Computed values

At the DFT (PBEsol) level, the (001) facet of K2PuCl6 [C2/m, No. 12] (12.0 Å thick) (remark: doubtful: the cells may differ in a second way, such as a distortion that only some of them made, so their differences needn't come from the stated change) shows an ionisation energy of 5.7 eV.

At the r2SCAN meta-GGA level, a neutral Se-on-Sn antisite defect in a sheet of PdSnSe4 (36 atoms per supercell) shows an ionisation energy of 6.0 eV.

At the DFT (PBEsol) level, the (110) facet of YTaO4 [Pmn2_1, No. 31] (9.7 Å thick) (remark: doubtful: the cells may differ in a second way, such as a distortion that only some of them made, so their differences needn't come from the stated change) shows an ionisation energy of 5.8 eV.

According to TPSS, the (010) surface of Al3PAs2 [Imm2] (11.9 Å film) has an ionisation energy of 5.5 eV.

According to DFT (PBEsol), the (001) facet of Rb2CuCl2Br2 [Cmce, No. 64] (10.7 Å thick) has an ionisation energy of 5.8 eV.

According to HSE06 hybrid DFT, the (11-20) facet of ordered Mg0.25Zn0.75S0.75Se0.25 [P3m1, No. 156] (3.9 Å thick) has an ionisation energy of 6.9 eV.

According to DFT (PBEsol), the (001) facet of SnGe2 [Imma, No. 74] (9.0-Å-thick slab passivated with hydrogen) has an ionisation energy of 4.2 eV.

According to HSE06 hybrid DFT, the (100) facet of Sr2RuCuO6 [I4/m, No. 87] (5.2 Å thick) has an ionisation energy of 5.7 eV.